DFT results

crystal; symmetry; method; result
ZnMn2TeO6; R3; r²SCAN+U+rVV10; "density 5.91 g/cm³; energy above competing phases 44 meV/atom"
HfZr4C4; P-1; r²SCAN; "density 7.55 g/cm³; energy above competing phases 2 meV/atom; cohesive energy 7.59 eV/atom; states at Fermi level 0.29 per eV per atom"